DFT results

| compound | symmetry | case | theory | remark | result |
|---|---|---|---|---|---|
| V_Al near the interface of coherently strained Al₀.₅Ga₀.₅N on GaN(0001) | - | 1.6 Å into the Al0.5Ga0.5N from interface 1, the Ga face, (0001), of GaN against Al0.5Ga0.5N, at a site bonded to 4 N | HSE06 | one site in one model; this method missed its lab check | isotropic part of the 14N hyperfine tensor at the atom with the largest spin, charge state -1 18.6 MHz |
| neutral Si–N hydrolysis of SiF₃-NHSiH₃ (Si3N4 cluster model) in water | - | 1 further explicit water, in pure water, associative path | PBE0-D3(BJ)/SMD//B3LYP-D4 | this method missed its lab check; no saddle was found, so a constrained structure stands in for it | relative Gibbs energy of TS3 (Si-N scission, 25 °C, separated reactants = 0) -5.7 kJ/mol |
| hexagonal La₂O₃ | #164 | defect pair of an Al atom occupying a La lattice site and a Zr atom occupying a La lattice site (AlLa–ZrLa), charge +1, C1 but nearly Cs symmetry, further mode above the host's phonon bands: the only one, largest on an O with 1 Zr, 3 La and 3 O as neighbours | r2SCAN | - | harmonic wavenumber ν̃ 567 cm-1 |
| a Si vacancy with added H near the interface of Si2N2O on Si(001) | - | 3.5 Å into the Si from interface 1 | TASK | one site in one model; shallow levels aren't counted; a broken-symmetry spin state | thermodynamically stable charge state with the Fermi level at the Si valence band maximum 0.00 e; q at EF = E_CBM of Si -2 e |
| a-In–Ga–Zn–O with cation ratio In:Ga:Zn = 5:1:3 | - | Zn atom (neighbours O at 1.92, 1.95 and 1.98 Å; H at 1.77 Å; nearest metal In at 2.98 Å; 1.76 Å from the defect) at an O vacancy holding one H (charge -1; as H on metal; the missing O was bonded to 4 In; nearest metals In at 1.7 Å, In at 1.8 Å, In at 2.2 Å, In at 2.4 Å and Zn at 3.2 Å) | r2SCAN | such values missed their lab check; a learned potential made the glass; it may ionize in a larger cell; metals trap two of the electrons, and in HSE06 such forms are almost never as stable as charge +1 | ⁶⁷Zn quadrupole coupling C_Q (eQV_zz/h) 19.2 MHz; asymmetry parameter η of the electric field gradient tensor 0.06 |
| sapphire (Al₂O₃) | - | defect pair of a Mg atom occupying an Al lattice site and a Mg atom occupying an Al lattice site (MgAl–MgAl), charge 0, spin 1, about Ci symmetry, nucleus: Al with 6 O at 1.83 to 2.01 Å, 1.84 Å from the atom with the most spin, mean of 2 alike | PBEsol on HSE06 geometries | the isotropic part lacks core polarization | isotropic hyperfine parameter a for ²⁷Al -9.04 MHz; ²⁷Al anisotropic hyperfine constant b (A∥ = a + 2b) 0.31 MHz |
| bare Si(111), with adatoms and rest atoms (2×2) | - | F atom (bonded to Si of the surface) of reacted HF (split into F (on Si) and H (on Si)), coverage 0.65 per nm² | PBEsol ΔSCF on r2SCAN+rVV10 geometries | the real surface's full reconstruction is left out; other products may be lower | F 1s binding energy (referenced to the vacuum level of the adsorbate-free surface, calibrated to one measured line) 690.58 eV |
| the reaction Ru(tmm)(CO)3* → Ru(tmm)(CO)2* + CO* on Al-terminated RuAl(100) precovered with 3.1 CH3CH(CH2)CH3 per nm² | - | 1.61 nm² cell, tmm: trimethylenemethane | harmonic transition-state theory on RPBE//rev-vdW-DF2 | may be too fast, as any rise to the separated fragments isn't counted; the reactant is unbound in this method, so this means little | log10 of the forward rate constant in s⁻¹ at 200 °C 2.6; log10 of the forward rate constant in s⁻¹ at 300 °C 4.1; log10 of the forward rate constant in s⁻¹ at 400 °C 5.2 |
| HfO₂(001) (monoclinic, clean surface) | - | surface Hf atom (bonded to 6 O; 0.9 Å below the adsorbate-free surface's top heavy atom) beside reacted SiH3(NiPr2) (split into C6H16NSi (on Hf and O) and H (on Hf)), coverage 0.95 per nm² | PBEsol ΔSCF on r2SCAN+rVV10 geometries | its lab check passed, but had no case like this; the surface is metastable, as it has a lower form; other products may be lower; less sure for a transition metal in a compound | Hf 4f7/2 chemical shift referenced to the substrate's own Hf 4f7/2 line -0.04 eV |
| beta-Ga₂O₃ | - | defect pair of a Ge atom occupying a Ga lattice site and a Zn atom occupying a Ga lattice site (GeGa–ZnGa), charge +1, spin 1/2, on the Ga site with 4 O at a mean 1.84 Å and the Ga site with 4 O at a mean 1.84 Å, about C1 symmetry, nucleus: Ge with 4 O at 1.74 to 1.78 Å, part of the defect, 4.73 Å from the atom with the most spin | r2SCAN on HSE06 geometries | the isotropic part lacks core polarization | isotropic ⁷³Ge hyperfine constant 0.17 MHz; b(⁷³Ge) (hyperfine tensor with A∥ = a + 2b) -0.02 MHz |
| a-In–Ga–Zn–O with cation ratio In:Ga:Zn = 3:2:1 | - | O atom (bonded to 2 In and 2 Zn; 3.10 Å from the defect) at interstitial H (charge -1; as H on metal; nearest metals In at 1.8 Å, In at 1.9 Å, In at 2.7 Å, In at 3.0 Å and Zn at 3.2 Å) | HSE06 on r2SCAN geometries | such values missed their lab check; a learned potential made the glass; usually not the lowest form at this charge | C_Q(¹⁷O) 2.93 MHz |
| LuAlSi | Cmcm | (101) top surface, current in that plane and perpendicular to [10-1], single crystal with fully diffuse surfaces | r2SCAN + a Boltzmann size-effect model | not checked against measurements; its bulk resistivity comes from a calculation that missed its lab check | resistivity of a 5 nm wide square wire at 295 K 99.0 μΩ-cm; resistivity of a 10 nm wide square wire at 295 K 61.8 μΩ-cm; resistivity of a 20 nm wide square wire at 295 K 43.1 μΩ-cm |